Calculated properties

Compound, Symmetry, System, Method, Remark, Thermoelectric power (TEP) at 900 K with doping of 1e+18 per cubic centimetre [μV/K], Thermoelectric power (TEP) at 900 K with doping of 1e+19 per cubic centimetre [μV/K], Thermoelectric power (TEP) at 900 K with doping of 1e+20 per cubic centimetre [μV/K], Thermoelectric power (TEP) at 900 K with doping of 1e+21 per cubic centimetre [μV/K]
orthorhombic Li₂VO₂(PO₄), #33, electrons in the conduction band, HSE06 + SOC, "The electrons are so heavy that they may hop rather than move in bands, which the calculation assumes", -824, -625, -427, -227